We ran DFT-r2SCAN on tantalum trisulphide (TaS3) (C2/m) (r2SCAN-relaxed structure, b < c < a) (remark: without dispersion, so weakly bound layers or chains may lie too far apart) and found that its ratio λ/⟨σ⟩ of mean free path to direction-averaged conductivity (constant λ) is 69.2 ×10⁻¹⁶ Ω m².
We ran r²SCAN+rVV10 on the etch step (*O)2(*SiCl)SiCl → the surface without it + SiCl2(g) (SiCl2 leaving, with its neighbour's Cl; O inserted in two of its back bonds) on dimerized Si(100)-(2×1) with one terminal Si-Cl bond per dimer atom (computational cell spanning 1.18 nm² in the surface plane) (remark: this method missed its lab check on barriers; a spin crossing wasn't calculated; for the first to leave a perfect terrace; other bonds change too; the products lie above the transition state; the saddle covers only part of the step) and found that its max(E_later − E_earlier) over all pairs of states on the reaction pathway, desorption included is 3.62 eV.
We ran G0W0@ωB97X-D3(BJ)//ωB97X-D3(BJ) on gaseous InH3(CO) (name: carbonyltrihydridoindium) and found that its electron binding energy of occupied level 1, numbered downward from the highest with degenerate levels taken together is 10.4 eV.
When an O atom (neighbours Ga at 1.85 Å (which has 5 O), Ga at 1.87 Å (4 O), Ga at 1.91 Å (3 O); 5.02 Å from the defect) at an O vacancy holding one H (charge 0; as H on metal; the missing O was bonded to 3 Ga; nearest metals Ga at 1.9 Å, Ga at 2.1 Å, Ga at 2.1 Å, Ga at 3.1 Å and Ga at 3.6 Å) in amorphous Ga2O3 is calculated with LAK on r²SCAN geometries (remark: not checked against measurements; a learned potential made the glass; this form is never the stable one in HSE06), the ¹⁷O isotropic hfcc is -113 MHz, the ¹⁷O hyperfine coupling Axx (smallest-magnitude principal value) is -103 MHz, the ¹⁷O hyperfine coupling Ayy (intermediate-magnitude principal value) is -104 MHz and the ¹⁷O hyperfine tensor eigenvalue of greatest magnitude is -133 MHz.